AlN(10-10) terminated by one F per surface Al atom and one H per surface N atom, recoil ejection of F from the surface, PKA: outermost F with 1 F–Al bond to the surface, direction: outward normal, cell: 0.93 nm², temperature: 0 K / r2SCAN molecular dynamics (remark: not checked against measurements) / estimated asymptotic outward kinetic energy of F for an initial recoil energy of 7.99 eV 0.20 eV / estimated asymptotic outward kinetic energy of F for an initial recoil energy of 10.34 eV 2.79 eV
m-HfO2(-111) surface, modified from bare by replacing O with 2 F (0.8 nm⁻²), recoil ejection of F from the surface, primary knock-on atom F in the topmost position, 3 F–Hf bonds to the slab, directed along the normal toward vacuum, 1.31 nm² cell, 0 K / r2SCAN molecular dynamics (remark: not checked against measurements) / estimated asymptotic outward kinetic energy of F for an initial recoil energy of 8.323 eV 0.55 eV / estimated asymptotic outward kinetic energy of F for an initial recoil energy of 10.14 eV 2.37 eV